trigonal InAlBN3 in P3m1 / PBEsol / lowest optical phonon at the zone centre (negative if imaginary): 95.97 cm⁻¹
2H-gallium(II) sulfide, +3% biaxial strain in the (0001) plane / PBEsol+D3(BJ) / lowest optical phonon at the zone centre (negative if imaginary): 29.06 cm⁻¹
Sc4GeO8 in C2/m / SevenNet-l3i5+D3(BJ) (machine-learned potential) / lowest optical phonon at the zone centre (negative if imaginary): 94.70 cm⁻¹
SrCdF4 in R-3m, at 8 GPa / PBEsol / lowest optical phonon at the zone centre (negative if imaginary): 85.89 cm⁻¹ / mean electronic relative permittivity: 2.582 / long-wavelength refractive index (mean over directions): 1.607 / birefringence (extraordinary less ordinary index): -0.010
RbLiTa2O6 in Amm2 / SevenNet-0 (machine-learned potential) / lowest optical phonon at the zone centre (negative if imaginary): -178.2 cm⁻¹
PdAg3Co2Sn2 in Pm / PET-OMat-S (machine-learned potential) / lowest optical phonon at the zone centre (negative if imaginary): 60.51 cm⁻¹
rhombohedral Cd2SSe in R3m / PBEsol / lowest optical phonon at the zone centre (negative if imaginary): 37.39 cm⁻¹
tetragonal tin diselenide (SnSe2) in P4_2/mnm / PBE / lowest optical phonon at the zone centre (negative if imaginary): -69.64 cm⁻¹
monoclinic Zr2V2WMo in C2/m / PBE / lowest optical phonon at the zone centre (negative if imaginary): 143.8 cm⁻¹
half-Heusler TiCoAs, +4.5% shear strain between [001] and [110] / PET-OMAD-S (machine-learned potential) / lowest optical phonon at the zone centre (negative if imaginary): 237.4 cm⁻¹
monoclinic BAl5P6 in Cm / PET-OMAD-S (machine-learned potential) / lowest optical phonon at the zone centre (negative if imaginary): 96.82 cm⁻¹
rhombohedral TaNb6P7 in R-3m / PET-MAD-S 1.6 (machine-learned potential) / lowest optical phonon at the zone centre (negative if imaginary): 42.74 cm⁻¹